r²SCAN predicts that tetragonal CdOsHf2 (No. 129) has a formation energy per atom of -0.34 eV/atom.
r²SCAN predicts that orthorhombic VNbO5 (No. 62) has a formation energy per atom of -2.72 eV/atom.
r²SCAN gives trigonal ReW12Ta3N24 (No. 162) a formation energy per atom of -0.68 eV/atom.
r2SCAN+rVV10 gives orthorhombic BiMg2O6P (No. 63) a formation energy per atom of -2.55 eV/atom.
r²SCAN gives Zn15Co16TiS32 (P-4) a formation energy per atom of -0.73 eV/atom.
HSE06 predicts that CuZnTiO4 (P4122) has a formation energy per atom of -2.00 eV/atom.
LDA predicts that monoclinic HgPd5 (No. 12) has a formation energy per atom of -0.10 eV/atom.
r²SCAN gives Al12C3N8 (R3m) a formation energy per atom of -1.15 eV/atom.
r2SCAN+rVV10 gives trigonal Ta2LiS4 (No. 164) (treated as non-magnetic) a formation energy per atom of -1.37 eV/atom.
r²SCAN predicts that tetragonal Bi2Ta4Zr2Na (No. 139) has a formation energy per atom of -0.14 eV/atom.
SCAN gives rhombohedral NbBiNa2O6 (No. 146) a formation energy per atom of -1.93 eV/atom.
r²SCAN predicts that hexagonal Hg2Ta3Sc2C4 (No. 194) has a formation energy per atom of -0.65 eV/atom.